{"formula": "TiSi2", "sg": "Fddd", "case": "randomly placed Ar atoms on Si sites, 2.9 per 100 lattice sites, or 4% of the Si sites", "xc": "r2SCAN on PBEsol geometries", "estimated relative weight of Ti states in the Fermi-level PDOS [%]": 81, "estimated relative weight of Si states in the Fermi-level PDOS [%]": 17, "estimated relative weight of Ar states in the Fermi-level PDOS [%]": 2}